RPBE on r2SCAN geometries predicts that substitutional Au on the Zr site in amorphous Ru50Zr50 (avg. over sites) (remark: the same calculation in r2SCAN missed its lab check; a learned potential made the glass; some hops end in hardly any well; only 1 site gave a value; sites were chosen for an easy hop of the host's atom) has an activation energy of the vacancy hop relative to that of Zr itself (difference in barriers minus vacancy binding) of -0.02 eV.

HISS gives N_O near the a-SiO2/a-InGaZnO4 interface (1.3 Å from interface 1 on the amorphous InGaZnO4 side) (remark: one site in one model; one charge is only metastable; the glass itself may hold the carrier; includes a wider rearrangement of the stack; an unsure charge correction; its depth differs with its charge; the same calculation in HSE06 missed its lab check) a +2/+1 CTL referenced to the VBM of amorphous InGaZnO4 of 3.83 eV.

r²SCAN predicts that gallium interstitial in amorphous Mo2C (relaxed from the largest voids, site-averaged) (remark: a learned potential made the glass) has a Bader charge of Ga at rest of -0.01 e, a volume assigned to gallium at rest by Bader partitioning of the charge density of 12.8 Å3, a Ga magnetic moment at the energy minimum of 0 μ_B and an equilibrium distance between Ga and the closest atom of 2.25 Å.

rev-vdW-DF2 predicts that the reaction IrF6* → IrF5* + F* on Al/Ir-terminated IrAl(110) precovered with 6.8 CH3 per nm² (1.02 nm² cell) (remark: this method missed its lab check on clean surfaces' barriers; the saddle has no imaginary mode on a rigid slab; any barrier to entering the layer is left out) has an apparent activation energy relative to the gas-phase reactant of -3.77 eV.

r²SCAN gives zb-AlN:Mg,Sn with Mg on 25% and Sn on 25% of cation sites (fully relaxed, single Al24Mg12Sn12N48 SQS) (remark: not checked against measurements) an energy referenced to the wurtzite polymorph of 28.9 meV per formula unit.

B2GP-PLYP-D3(BJ)//ωB97X-D3(BJ) predicts that the gas-phase dissociation Zr(GeH3)(NMe2)3 → Zr(NMe2)3 + GeH3 (remark: not checked against measurements) has a bond dissociation energy at 0 K of 3.08 eV.

B2GP-PLYP-D3(BJ)//ωB97X-D3(BJ) predicts that the gas-phase ion-pair formation e⁻ + Pt(MeCp)Me2(NH2) → PtMe2(NH2)⁺ + MeCp⁻ + e⁻ (remark: not checked against measurements) has a thermochemical threshold E_th(0 K) of 8.37 eV.

PBEsol on HSE06 geometries gives a substitutional Al impurity at the Si site adjacent to a substitutional Ti impurity at the Hf site (AlSi–TiHf) in hafnium silicate in I41/amd (charge 0, spin 1/2, about Cs symmetry, nucleus: Al with 4 O at 1.70 to 1.83 Å, part of the defect, 1.83 Å from the atom with the most spin) (remark: the isotropic part lacks core polarization) an isotropic ²⁷Al HFCC of -18.3 MHz and a ²⁷Al dipolar hyperfine coupling b (A_∥ = a_iso + 2b) of 0.90 MHz.